DFT results

| compound | symmetry | case | method | remark | result |
|---|---|---|---|---|---|
| CoIn₆ | P4/mmm, tetragonal | - | r2SCAN+rVV10 | - | density of states within about 0.4 eV of the Fermi level 0.572 states/eV per atom |
| SiGeBi₆O₁₄ | C2, monoclinic | - | MVS | - | density of states within about 0.4 eV of the Fermi level 0.258 states/eV per atom |
| Hf₂Ti₃Rh | R-3m, rhombohedral | neutral titanium-on-hafnium antisite, 24-atom simulation cell | HSE03 | - | density of states within about 0.4 eV of the Fermi level 1.089 states/eV per atom |
| TiAl2 | I41/amd | Bi substituting for Ti, 1 in 8 | HSEsol | - | density of states within about 0.4 eV of the Fermi level 0.383 states/eV per atom |
| MgScPtCu | F-43m, cubic | gallium atom occupying a platinum lattice site, on 1 of 8 sublattice sites | r2SCAN+rVV10 | - | density of states within about 0.4 eV of the Fermi level 0.476 states/eV per atom |
| In₅Sn₂Bi₄ | P2/m, monoclinic | neutral bismuth-on-indium antisite (site 2 of 3), 33-atom simulation cell | r²SCAN | - | density of states within about 0.4 eV of the Fermi level 0.471 states/eV per atom |
| Ge4Si11C | Pm | P substituting for Si (site 9 of 11), 1 in 22 | GGA-PBEsol | - | density of states within about 0.4 eV of the Fermi level 0.121 states/eV per atom |
| ScCuGa₂ | Cmcm, orthorhombic | - | GGA-PBEsol | - | density of states within about 0.4 eV of the Fermi level 0.402 states/eV per atom |
| Y₈CTe₃S₃ | R-3m, rhombohedral | neutral tellurium-on-yttrium antisite (5-fold site), 30-atom simulation cell | HSE | - | density of states within about 0.4 eV of the Fermi level 0.346 states/eV per atom |
| Sr2MgAu4In3 | C222 | - | GGA-PBEsol | - | density of states within about 0.4 eV of the Fermi level 0.489 states/eV per atom |
| TaRhNi4 | F-43m | - | revTPSS | - | density of states within about 0.4 eV of the Fermi level 1.109 states/eV per atom |
| Fe₄RuSi₇ | Amm2, orthorhombic | two solute atoms far from each other | HLE17 | - | density of states within about 0.4 eV of the Fermi level 0.597 states/eV per atom |
| BaSrRh₂Co₂Sn₄ | Imma, orthorhombic | - | BEEF-vdW | - | density of states within about 0.4 eV of the Fermi level 0.822 states/eV per atom |
| Y2Ge2Bi | P4/mbm | - | r²SCAN | - | density of states within about 0.4 eV of the Fermi level 0.493 states/eV per atom |
| Fe₁₁Si₅ | Pm-3m, cubic | bismuth atom occupying a silicon lattice site (site 3 of 3), with 20% bismuth | HISS | - | density of states within about 0.4 eV of the Fermi level 0.279 states/eV per atom; spin polarisation near the Fermi level -35.19 %; net spin moment of the cell 30.69 μB; largest spin moment on one atom 3.323 μB |
| Pt₃PdTe₈ | C2/m, monoclinic | - | GGA-PBEsol | - | density of states within about 0.4 eV of the Fermi level 0.404 states/eV per atom |
| FeZn₂ | I4₁/amd, tetragonal | - | WC | - | density of states within about 0.4 eV of the Fermi level 0.567 states/eV per atom; spin polarisation near the Fermi level -44.59 %; largest spin moment on one atom 2.283 μB |
| CaCo₃B₂ | P6/mmm, hexagonal | - | r²SCAN | - | density of states within about 0.4 eV of the Fermi level 0.373 states/eV per atom |
| Au5Sb3 | Pmm2 | - | HSE | doubtful | density of states within about 0.4 eV of the Fermi level 0.281 states/eV per atom |
| Sn₅Ge₃Si₄ | Pm, monoclinic | - | rMS-RPBEl | - | density of states within about 0.4 eV of the Fermi level 0.088 states/eV per atom |
| MgYCu | P-62m, hexagonal | lutetium atom occupying an yttrium lattice site, with 5.56% lutetium | OFR2 | - | density of states within about 0.4 eV of the Fermi level 0.838 states/eV per atom |
| LaCu₆Si₂ | P4/mmm, tetragonal | antimony atom occupying a silicon lattice site, with 25% antimony | rev-vdW-DF2 | - | density of states within about 0.4 eV of the Fermi level 0.363 states/eV per atom |
| ScZrNi₄Ga₂ | Amm2, orthorhombic | - | r²SCAN | - | density of states within about 0.4 eV of the Fermi level 0.601 states/eV per atom |
| MgAgBi | P4/nmm | - | DFT-LDA | - | density of states within about 0.4 eV of the Fermi level 0.228 states/eV per atom |
| B2 YIn | - | tantalum atom occupying an yttrium lattice site, on 1 of 16 sublattice sites | GGA-PBEsol | - | density of states within about 0.4 eV of the Fermi level 0.673 states/eV per atom |
| Fe₂B₃ | P6₃/mmc, hexagonal | nickel atom occupying an iron lattice site, with 6.25% nickel | r²SCAN | - | density of states within about 0.4 eV of the Fermi level 0.349 states/eV per atom |
| Sn₃Si₄ | C2/m, monoclinic | - | r2SCAN+SOC | - | density of states within about 0.4 eV of the Fermi level 0.035 states/eV per atom |
| LuPd₂Si₂ | I4/mmm, tetragonal | - | HSE | - | density of states within about 0.4 eV of the Fermi level 0.385 states/eV per atom |
| V₆MoFe | Pm-3, cubic | neutral vanadium-on-molybdenum antisite, 32-atom simulation cell | GGA-PBEsol | - | density of states within about 0.4 eV of the Fermi level 1.110 states/eV per atom |
| RhPdIn₂ | P4/mmm, tetragonal | cadmium atom occupying an indium lattice site, on 1 of 16 sublattice sites | LAK | - | density of states within about 0.4 eV of the Fermi level 0.376 states/eV per atom |
| LaYAuZn | F-43m, cubic | - | HSE | - | density of states within about 0.4 eV of the Fermi level 0.638 states/eV per atom |
| SrPd₂ZnGa | I-4m2, tetragonal | neutral interstitial oxygen, 25-atom simulation cell | r²SCAN | - | density of states within about 0.4 eV of the Fermi level 0.381 states/eV per atom |